Computed values

Calculations on rhombohedral NaAsCO (No. 148) with HLE17 (remark: doubtful) yield an electron effective mass m* of 3.34 m_0.

With GFN1-xTB (tight binding), we obtain for tetragonal ordered Ge0.1Si0.9 (No. 82) (remark: doubtful) an electron effective mass m* of 0.37 m_0.

With SOGGA11, we obtain for Li2RhO2F (P-3m1) an electron effective mass m* of 1.54 m_0.

With EV93, we obtain for YAgS2 (P-3m1) an electron effective mass m* of 0.65 m_0.

Calculations on triclinic RbTaOIBr3 (No. 1) with PBEsol (remark: doubtful) yield an electron effective mass m* of 1.41 m_0.

With PBEsol, we obtain for SnZnS2 (C2) an electron effective mass m* of 0.43 m_0.

With TM, we obtain for triclinic GaPOTeSe2 (No. 1) an electron effective mass m* of 0.64 m_0.

Calculations on orthorhombic MgGaPO (No. 29) with r2SCAN yield an electron effective mass m* of 0.29 m_0.

Calculations on rhombohedral InBNP (No. 160) with SCAN+rVV10 (remark: doubtful: the gap is so narrow that the bands may be inverted) yield an electron effective mass m* of 0.15 m_0.

With LDA (VWN), we obtain for Tl2LiYI6 (Fm-3m) (remark: doubtful) an electron effective mass m* of 0.41 m_0.

Calculations on orthorhombic BaSrCaAs2 (No. 36) with r2SCAN yield an electron effective mass m* of 0.41 m_0.

Calculations on rhombohedral ordered AlAs0.2Sb0.8 (No. 160) with PBEsol yield an electron effective mass m* of 0.11 m_0.

Calculations on orthorhombic Sr3PbO4 (No. 38) with r²SCAN+rVV10 yield an electron effective mass m* of 0.89 m_0.

Calculations on monoclinic BiNbO4 (bismuth orthoniobate) (No. 15) with r2SCAN yield an electron effective mass m* of 1.17 m_0.

Calculations on tetragonal BeCdSi2P4 (No. 82) with r²SCAN+D3(BJ) yield an electron effective mass m* of 0.34 m_0.

Calculations on LaAuS2 (Pnnm) with r2SCAN yield an electron effective mass m* of 0.39 m_0.

With HISS, we obtain for monoclinic CuAgCdGeS2Te2 (No. 5) an electron effective mass m* of 0.15 m_0.

With LDA, we obtain for rhombohedral Zn2In2O5 (No. 160) an electron effective mass m* of 0.15 m_0.

With r2SCAN, we obtain for monoclinic MgCdZnSe2S (No. 5) an electron effective mass m* of 0.17 m_0.

Calculations on Rb2SiF2Cl4 (C2/m) with PBEsol yield an electron effective mass m* of 0.61 m_0.

With BLYP, we obtain for cubic BNbO4 (No. 216) (remark: doubtful) an electron effective mass m* of 2.79 m_0.

Calculations on Li2O (Fm-3m) (+3% uniaxial strain along [111]) with PBEsol yield an electron effective mass m* of 0.51 m_0.

With rVV10, we obtain for monoclinic HfZrTiSeS5 (No. 8) (remark: doubtful) an electron effective mass m* of 0.82 m_0.

Calculations on tetragonal Na2Mg2SbAs (No. 99) (superlattice, 1/1 stacking) with BEEF-vdW yield an electron effective mass m* of 0.13 m_0.

With r2SCAN, we obtain for triclinic NaZnCdAlSe3S (No. 1) an electron effective mass m* of 0.19 m_0.

With LDA, we obtain for tetragonal BaScF5 (No. 123) an electron effective mass m* of 3.03 m_0.

With PBEsol, we obtain for tetragonal CaSiN2 (calcium silicon nitride) (No. 122) an electron effective mass m* of 1.31 m_0.

With TASK, we obtain for tetragonal K2CdPbO4 (No. 121) an electron effective mass m* of 0.65 m_0.

With HISS, we obtain for monoclinic Cs2Rb2Au2HCl (No. 10) an electron effective mass m* of 0.59 m_0.

With MS-PBEl, we obtain for rhombohedral Sr2TlIO6 (No. 146) an electron effective mass m* of 1.06 m_0.

With r²SCAN+rVV10, we obtain for rhombohedral PbAl4Sb4S (No. 160) an electron effective mass m* of 0.49 m_0.

Calculations on monoclinic Li2Ta3Nb3O16 (No. 5) with LDA yield an electron effective mass m* of 1.50 m_0.